Computed values

| Crystal | System | Functional | Remark | Result |
|---|---|---|---|---|
| C atom in an interstitial position near the boundary between nitrided SiO2 and 4H-SiC polar faces | 5.6 Å into the amorphous SiO2 from interface 2, the C face, (000-1), of 4H-SiC against nitrided SiO2, bonded to 2 O + 1 Si at charge +2, bonded to 1 O + 2 Si at charge -2 | TASK | one site in one model; one charge is only metastable; includes a wider rearrangement of the stack; its rebonding leaves an atom further out short of a bond; involves a charge that breaks a bond of the interface's own; the defect moves or rebonds away from this site; not converged with the cell's size; the same calculation in HSE06 missed its lab check | defect level (-1/-2) above E_V of 4H-SiC 3.20 eV |
| Al2O3/4H-SiC(0001) interface with one nearby C atom replaced by Si | C-terminated (000-1) 4H-SiC/Al2O3 interface 2, site 3.2 Å from it on the 4H-SiC side, bonded to 4 Si | r2SCAN | one site in one model; a metastable level in HSE06; the same calculation in HSE06 missed its lab check | defect level (0/-1) above E_V of 4H-SiC 2.35 eV; defect level (-1/-2) above E_V of 4H-SiC 1.56 eV |